HSE06 ΔSCF on r²SCAN+rVV10 geometries predicts that a surface Zn atom (bonded to 2 O and 2 F, and to O of the adsorbate; 1.0 Å below the adsorbate-free surface's top heavy atom) beside intact adsorbed RuO4 on fluorinated wurtzite-phase ZnO(10-10) carrying 11.9 F/nm² (areal coverage of 0.75 per square nanometer) (remark: its lab check passed, but had no case like this; the surface is metastable, as it has a lower form; its calibration, in a metal, may not carry over) has a Zn 2p3/2 core-level binding energy (CLBE, from the surface's pre-adsorption vacuum level, aligned to one measured peak) of 1028.25 eV.